Formula  Symmetry  System  Functional  Remark  Result  measured
rhombohedral ordered HfAs$_{0.5}$P$_{0.5}$  R3m  -  PET-OMAD-S (machine-learned potential)  -  minimum optical phonon frequency ω$_{min}$ at the Γ point (imaginary modes negative) 122.2 cm^-1  -
orthorhombic In$_{6}$TiSc$_{5}$(001) surface  Immm  13.3 Å thick  PBEsol+DMFT  -  computed band-gap energy 0.00 eV  -
CeTeCl  -  (001)-oriented slab, around 8 angstroms thick, outermost tellurium swapped out for oxygen  PBEsol+SOC  -  net magnetic moment μ 0.31 μB/atom  -
monoclinic ordered Mg$_{0.5}$Cd$_{0.5}$S$_{0.5}$Se$_{0.5}$  Cm  -  HSE06 hybrid DFT  -  V/N 25.8 Å3/atom  -
SnGe4Si  Cm  neutral Sn-on-Ge antisite (site 8 of 8), 36-atom cell, from the pure elements  DFT (PBEsol)  -  formation energy E$_{f}$ 0.14 eV  -
orthorhombic SnGe$_{5}$  Pmm2  -  vdW-DF3-opt1  -  DOS within ~0.4 eV of E$_{F}$ 0.073 states/eV per atom  -
HfTiAsP  P-3m1  (11-20) surface, 7.2 Å film  rev-vdW-DF2  doubtful: it includes the strain energy of another functional's geometry  specific surface energy 1.93 J m-2  -
SrZn3Ga2  P6/mmm  neutral O interstitial, 36-atom cell  r2SCAN meta-GGA  -  DOS within ~0.4 eV of E$_{F}$ 0.295 states/eV per atom  -
HfTiNi4  F-43m  neutral Hf-on-Ti antisite, 24-atom cell  MS0  -  DOS within ~0.4 eV of E$_{F}$ 0.865 states/eV per atom  -
orthorhombic Sr$_{3}$AsBi(100) surface  Pmmn  4.8 Å thick  HSE06 hybrid DFT  -  nearest-neighbor distance averaged over all atoms 3.121 Å; film thickness (nucleus to nucleus) 3.805 Å; closest atom–atom distance 3.002 Å  -
β-As$_{2}$Te$_{3}$  -  two-dimensional crystal, 2-layer stack  PBEsol+D3  -  computed band-gap energy 0.38 eV  bulk As2Te3 (monoclinic, C2/m): band gap 1.0 eV (0 K)
tetragonal Co$_{6}$BaAs$_{4}$  I4/mmm  -  SevenNet-0 (machine-learned potential)  -  K$_{0}$ 104 GPa  -